DFT results

| crystal | symmetry | case | functional | mean outward displacement of first-shell atoms from the defect site [angstrom] | largest displacement of a host atom [angstrom] |
|---|---|---|---|---|---|
| GaAlNAs | P2221, no. 17 | neutral As vacancy (V_{As}), 32-atom cell | DFT-r2SCAN | -0.275 | 0.545 |